DFT (r2SCAN) run on Mg3HfIn4 (space group I4/mmm) finished: λ_dip (reflectance) = 660 nm, reflectance R(λ_dip) = 65 %
r2SCAN+rVV10 run on Sr2RhIrGe2 (space group Ibam, #72) finished: λ_dip (reflectance) = 460 nm, reflectance R(λ_dip) = 28 %
DFT (r2SCAN) run on Zr2RhIr3Si4 (space group P-4m2, #115) finished: λ_dip (reflectance) = 610 nm, reflectance R(λ_dip) = 46 %
DFT (r2SCAN) run on Y2Cu2Ag (space group Cmmm, #65) finished: λ_dip (reflectance) = 430 nm, reflectance R(λ_dip) = 39 %
DFT (r2SCAN) run on Sc3Mg2Pd3 (space group P63/mcm) finished: λ_dip (reflectance) = 410 nm, reflectance R(λ_dip) = 40 %
DFT (r2SCAN) run on ScMg2Ni (space group I4/mmm, #139) finished: λ_dip (reflectance) = 420 nm, reflectance R(λ_dip) = 49 %
DFT (r2SCAN) run on Sc3MgRh4 (space group R-3m) finished: λ_dip (reflectance) = 440 nm, reflectance R(λ_dip) = 33 %
DFT (r2SCAN) run on LaOs4B4 (space group P42/n, #86) finished: λ_dip (reflectance) = 740 nm, reflectance R(λ_dip) = 46 %
DFT (r2SCAN) run on La4Pd2O (space group I4/mmm, #139) finished: λ_dip (reflectance) = 410 nm, reflectance R(λ_dip) = 32 %
DFT (r2SCAN) run on V4MoRu (space group P4/mmm, #123) finished: λ_dip (reflectance) = 500 nm, reflectance R(λ_dip) = 59 %
DFT (r2SCAN) run on Hf2Nb2C3 (space group C2/m) finished: λ_dip (reflectance) = 470 nm, reflectance R(λ_dip) = 41 %
DFT (r2SCAN) run on Ba3Au2Al4 (space group C2/m) finished: λ_dip (reflectance) = 400 nm, reflectance R(λ_dip) = 42 %
r2SCAN+rVV10 run on Sn2TeSe2 (space group Immm, #71) finished: λ_dip (reflectance) = 730 nm, reflectance R(λ_dip) = 40 %
DFT (r2SCAN) run on GdB2C2 (space group P4/mbm, #127) finished: λ_dip (reflectance) = 500 nm, reflectance R(λ_dip) = 21 %
DFT (r2SCAN) run on RhCu3 (space group Pm-3m, #221) finished: λ_dip (reflectance) = 440 nm, reflectance R(λ_dip) = 54 %
DFT (r2SCAN) run on SrNi6Ga4 (space group P-6m2) finished: λ_dip (reflectance) = 390 nm, reflectance R(λ_dip) = 41 %
DFT (r2SCAN) run on Ti6Si2B (space group P-62m, #189) finished: λ_dip (reflectance) = 520 nm, reflectance R(λ_dip) = 40 %
DFT (r2SCAN) run on YScIr (space group P-62m, #189) finished: λ_dip (reflectance) = 540 nm, reflectance R(λ_dip) = 41 %
DFT (r2SCAN) run on Ba2Au4ZnSi3 (space group P-4m2, #115) finished: λ_dip (reflectance) = 720 nm, reflectance R(λ_dip) = 53 %
DFT (r2SCAN) run on CuZn6Ga2 (space group Immm, #71) finished: λ_dip (reflectance) = 520 nm, reflectance R(λ_dip) = 59 %
DFT (r2SCAN) run on ScTiRh2 (space group P4/mmm, #123) finished: λ_dip (reflectance) = 490 nm, reflectance R(λ_dip) = 41 %
DFT (r2SCAN) run on WMoRu6 (space group P-6m2, #187) finished: λ_dip (reflectance) = 700 nm, reflectance R(λ_dip) = 61 %
r2SCAN+U run on SrCaFeO4 (space group I4mm, #107) finished: λ_dip (reflectance) = 720 nm, reflectance R(λ_dip) = 10 %
DFT (r2SCAN) run on LaSc (space group P4/mmm, #123) finished: λ_dip (reflectance) = 480 nm, reflectance R(λ_dip) = 53 %
DFT (r2SCAN) run on Hf2SeS2 (space group Immm, #71) finished: λ_dip (reflectance) = 520 nm, reflectance R(λ_dip) = 21 %
r2SCAN+rVV10 run on HfBi2 (space group I4/mcm, #140) finished: λ_dip (reflectance) = 700 nm, reflectance R(λ_dip) = 53 %
DFT (r2SCAN) run on Ca2NiAu3Al4 (space group P-4m2, #115) finished: λ_dip (reflectance) = 480 nm, reflectance R(λ_dip) = 59 %
DFT (r2SCAN) run on SrAg2InGe (space group Imm2, #44) finished: λ_dip (reflectance) = 720 nm, reflectance R(λ_dip) = 45 %
DFT (r2SCAN) run on Sc4Ru7Ge6 (space group Im-3m, #229) finished: λ_dip (reflectance) = 430 nm, reflectance R(λ_dip) = 49 %
DFT (r2SCAN) run on cubic ReO3 finished: λ_dip (reflectance) = 510 nm, reflectance R(λ_dip) = 0.0 %
DFT (r2SCAN) run on YZrSi2 (space group Pmc21, #26) finished: λ_dip (reflectance) = 540 nm, reflectance R(λ_dip) = 44 %
DFT (r2SCAN) run on BaIrAl4 (space group Pmma, #51) finished: λ_dip (reflectance) = 430 nm, reflectance R(λ_dip) = 45 %